First-principles data

Compound	Space group	Method	Remark	Result
BaPtO3 (barium platinate)	C2/m	vdW-DF-cx	doubtful	hole conductivity effective mass (directional harmonic mean) 1.940 m_e
In4TeS3	Pm	PBEsol	-	hole conductivity effective mass (directional harmonic mean) 0.377 m_e; polycrystalline shear modulus in the Voigt-Reuss-Hill approximation 19.76 GPa; VRH Young's modulus 49.34 GPa; highest phonon frequency at q = 0 for the cell used in the calculation 300.3 cm-1; Poisson's ratio (Voigt–Reuss–Hill average) 0.249; longitudinal wave velocity of the polycrystalline aggregate 3.243 km/s